Calculated properties

tetragonal SrTiO₃ (I4/mcm, #140), barium-on-strontium substitution, 1/8 substitution by MACE-MPA-0+D3(BJ) (machine-learned potential) → substitution energy 0.45 eV